{"formula": "gallium(III) phosphide", "sg": "F-43m, cubic", "case": "full screw dislocation, slip vector 1/2⟨110⟩, dislocation line ∥ ⟨110⟩, minimum-energy core of those found, 19 Å between the two cores of the dipole", "xc": "dielectric-dependent r2SCAN hybrid on r2SCAN geometries", "remark": "not checked against measurements; a split core, whose energy depends on the cell; the lowest core is split in two, so its energy depends on the cell", "line energy of the dislocation, sum of core energy and elastic strain energy [eV/Å]": 0.897}